Simulation summary

gas-phase ion-pair formation e⁻ + Al(iBu) → Al⁺ + iBu⁻ + e⁻ by r2SCAN-D4//ωB97X-D3(BJ) (remark: not checked against measurements) -> thermochemical threshold energy at 0 K 8.79 eV
gas-phase dissociative ionization e⁻ + HfCl3(NEt2) → HfCl3 + NEt2⁺ (rearranged) + 2 e⁻ by B2GP-PLYP-D3(BJ)//ωB97X-D3(BJ) (remark: not checked against measurements) -> thermochemical threshold energy at 0 K 9.44 eV
the gas-phase dissociative ionization e⁻ + Ta(NtBu)(NMe2)3 → Ta(NMe2)3⁺ + NtBu + 2 e⁻ by ωB97M-V//ωB97X-D3(BJ) (remark: not checked against measurements) -> thermochemical threshold energy at 0 K 11.12 eV
gas-phase EI fragmentation CrOCl3 + e⁻ → [CrCl3]⁺ + O + 2e⁻ by CCSD(T)//ωB97X-D3(BJ) (remark: not checked against measurements; some of this molecule's thresholds have a large triples correction) -> thermochemical threshold energy at 0 K 14.48 eV
gas-phase dissociative ionization e⁻ + AlH2(OEt) → AlH2⁺ + OEt + 2 e⁻ by CCSD(T)//ωB97X-D3(BJ) (remark: not checked against measurements; a structure keeps a stray imaginary mode) -> thermochemical threshold energy at 0 K 12.11 eV
electron-attachment-induced fragmentation of vapor-phase ZrCl3 into ZrCl2⁻ and neutral Cl by PBE0-D3(BJ)//ωB97X-D3(BJ) (remark: not checked against measurements) -> thermochemical threshold energy at 0 K 3.95 eV
gas-phase EI fragmentation NbOCl3 + e⁻ → [NbOCl2]⁺ + Cl + 2e⁻ by PBE0-D3(BJ)//ωB97X-D3(BJ) (remark: not checked against measurements) -> thermochemical threshold energy at 0 K 13.10 eV
the gas-phase ion-pair formation e⁻ + RuF(CO) → Ru(CO)⁺ + F⁻ + e⁻ by CCSD(T)//ωB97X-D3(BJ) (remark: not checked against measurements) -> thermochemical threshold energy at 0 K 8.58 eV
reaction InOF(g) + e⁻ → InO⁺(g, loosely bound complex) + F⁻(g) + e⁻ by r2SCAN-D4//ωB97X-D3(BJ) (remark: not checked against measurements) -> thermochemical threshold energy at 0 K 9.95 eV
the gas-phase dissociative electron attachment e⁻ + SeMe(iPr) → Se(iPr)⁻ + CH3 by B2GP-PLYP-D3(BJ)//ωB97X-D3(BJ) (remark: not checked against measurements) -> thermochemical threshold energy at 0 K 0.76 eV
the gas-phase dissociative ionization e⁻ + SnCl3(OH) → SnCl3 + OH⁺ + 2 e⁻ by ωB97M-V//ωB97X-D3(BJ) (remark: not checked against measurements) -> thermochemical threshold energy at 0 K 16.57 eV
the gas-phase dissociative electron attachment e⁻ + NbO(OMe)2 → Nb(OMe)2 + O⁻ by ωB97M-V//ωB97X-D3(BJ) (remark: not checked against measurements) -> thermochemical threshold energy at 0 K 5.66 eV